Computed values

HSE06-D3(BJ)//r2SCAN+rVV10 with a ωB97M-V cluster correction gives the etch step (*N)2SiF2 + HF(g) + HF(g) → (*N)SiF3 + *NH + HF(g) (HF breaking the Si-N back bond, with a second HF as the proton's relay; once the site has reacted with 1 HF) on β-phase Si3N4 (10-10) surface functionalized with NH2 at 4.5 groups/nm² and NH at 4.5 groups/nm² (cell area 1.32 nm²) (remark: not checked against measurements) an E_rxn (non-interacting products minus non-interacting reactants) of -1.04 eV, a ΔE (separated reactants → adsorbed products) of -1.54 eV and an E_des of the gaseous product of 0.50 eV. DFT-PBEsol predicts that the band of the symmetric C-H stretch of CH3 bonded to Si (one mode per cell) at the reacting site before the step F* + SiMe3* → SiMe3F (earlier: SiMe3F dissociates at its bond to F) on Mo(110) with no preadsorbed species (1.1 nm² surface cell) has an average length of the bonds undergoing the stretching vibration of 1.104 Å.